Calculated properties

| compound | system | method | remark | result |
|---|---|---|---|---|
| elementary step Rh(CH<sub>2</sub>CHCH)(CO)<sub>2</sub>* → Rh(CO)<sub>2</sub>* + CH<sub>2</sub>CHCH* on Si-terminated RhSi(011) in the MnP structure (b < a < c setting) | - | RPBE//rev-vdW-DF2 | this method puts whole depositions too far uphill | energy of reaction with all species adsorbed separately -0.56 eV |
| CH<sub>3</sub>C(O)CHC(O)CHO + O → CH<sub>3</sub>C(O)CHC(O)CO + OH reaction with all species adsorbed on Cu(111) | - | rev-vdW-DF2 | not checked against measurements | energy of reaction with all species adsorbed separately -0.10 eV |
| reaction Si2H6* → 2 SiH3* on Si-terminated C54-TiSi2(111) precovered with 10.3 Cl per nm² | 1.36 nm² of surface per periodic cell | optB88-vdW//rev-vdW-DF2 | not checked against measurements; the surface itself rearranges; the layer rearranges into a lower form than its reference; an adsorbed state may be short-lived; it may split as it lands; the layer has a lower arrangement that the search missed; may include a further rebuilding of the surface | energy of reaction with all species adsorbed separately 0.81 eV |
| HCO* dissociation to CO* + H* at the (110) surface of molybdenum | - | r2SCAN+rVV10//rev-vdW-DF2 | not checked against measurements | energy of reaction with all species adsorbed separately -0.16 eV |
| elementary step Si<sub>3</sub>H<sub>8</sub>* + * → SiH<sub>3</sub>SiH<sub>2</sub>* + SiH<sub>3</sub>* on tetragonal WSi<sub>2</sub>(112) with Si termination | - | optB88-vdW//rev-vdW-DF2 | not checked against measurements | energy of reaction with all species adsorbed separately -1.38 eV |
| amorphous Si<sub>28</sub>B<sub>6</sub>P<sub>4</sub>O<sub>75</sub> (BPSG, 3 B : 2 P : 14 Si) | reaction P=O + HF → P(F)-OH of one molecule with one P=O bond, at one 1.45 Å bond picked as typical, with the attacked P bonded to O at 1.45, O at 1.57, O at 1.57 and O at 1.58 Å, and the double bond's O to P at 1.45 Å, the 1st of 2 such | PBE0-D3(BJ) on r2SCAN+rVV10 geometries | the same calculation in r2SCAN+rVV10 missed its lab check on reaction energies; the glass is a bond-switching model | Δ<sub>r</sub>E relative to the infinitely separated molecule and glass, negative if exoergic -0.08 eV |
| the reaction SiIN(C(CH3)(NCH(CH3)2))(CH(CH3)2)* → SiN(C(CH3)(NCH(CH3)2))(CH(CH3)2)* + I* on Si-terminated NiSi2(111) | - | r2SCAN+rVV10//rev-vdW-DF2 | not checked against measurements | energy of reaction with all species adsorbed separately -0.34 eV |
| amorphous Al2O3 with 7.2 OH per nm² | reaction O-H* + InMe3 → O-InMe2* + CH4 (InMe3 = trimethylindium), 1.11 nm² cell | HSE06-D3(BJ)//r2SCAN+rVV10 | not checked against measurements; one patch of a glass that a learned potential made; the slab has a lower form | ΔE, separated reactants → adsorbed products -2.56 eV; overall reaction energy, separated reactants to separated products -2.30 eV; gaseous product desorption energy 0.26 eV |
| CH<sub>3</sub>C(O)C(CH)CH<sub>2</sub>* dissociation to CH<sub>2</sub>C(CH)C(CH<sub>2</sub>)O* + H* at the (10-11) surface of ruthenium | - | RPBE//rev-vdW-DF2 | not checked against measurements | energy of reaction with all species adsorbed separately -0.14 eV |
| F/Si(001)-(2×1) | reaction H(g) + F* → HF(g) (abstraction by a radical) at a surface Si atom, cell cross-section 2.36 nm² parallel to the surface | ωB97M-V//r2SCAN+rVV10 | not checked against measurements | reaction energy ΔE, separated reactants → separated products -0.16 eV |
| hydroxylated monoclinic ZrO2(-111), with 4.5 bridging OH per nm² | reaction O-H* + Zr(NMe2)4 → O-Zr(NMe2)3* + HNMe2 (Zr(NMe2)4 = tetrakis(dimethylamido)zirconium) at a full inhibitor layer of (dimethylamino)trimethylsilane (bound by SiMe3(NMe2) + H* → SiC3H9* + C2H7N; 3.0 per nm²), less one molecule per cell,, 1.33 nm² cell | HSE06-D3(BJ)//r2SCAN+rVV10 | not checked against measurements | ΔE, separated reactants → adsorbed products -2.03 eV; overall reaction energy, separated reactants to separated products -1.34 eV |
| SiBrN(CH<sub>3</sub>)<sub>2</sub>* dissociation to SiN(CH<sub>3</sub>)<sub>2</sub>* + Br* over the hexagonal MoSi<sub>2</sub>(10-11) surface with Si termination | - | optB88-vdW//rev-vdW-DF2 | not checked against measurements; the surface itself rearranges | energy of reaction with all species adsorbed separately -0.33 eV |
| clean GaAs (110) facet | reaction Mg (adatom) + Ga (top layer) → Mg (top layer) + Ga (adatom) (an adatom's exchange into the top layer), cell cross-section 1.35 nm² parallel to the surface | rev-vdW-DF2//r2SCAN+rVV10 | not checked against measurements | net energy change on reaction, ΔE 0.12 eV; ΔE<sub>r</sub> (product at best site found) -0.37 eV |
| Rh(C2H4)Cl2* fragmentation step giving RhCl2* + C2H4* on a RhAl(110) slab with an Al/Rh mixed termination | - | RPBE//rev-vdW-DF2 | this method puts whole depositions too far uphill | energy of reaction with all species adsorbed separately -0.37 eV |
| Ir(111) (clean surface) | reaction MoOCl4 → MoOCl3* + Cl*, cell footprint 1.02 nm² | rev-vdW-DF2//r2SCAN+rVV10 | not checked against measurements; other bonds change too | ΔE, separated reactants → adsorbed products -2.90 eV |
| model native oxide of Mo: a-MoO<sub>3</sub>, 4.1 OH nm⁻² | reaction MoO2Br2 → MoO2Br* + Br*, cell footprint 1.46 nm² | ωB97M-V//r2SCAN+rVV10 | not checked against measurements; one patch of a glass that a learned potential made | ΔE, separated reactants → adsorbed products -0.39 eV |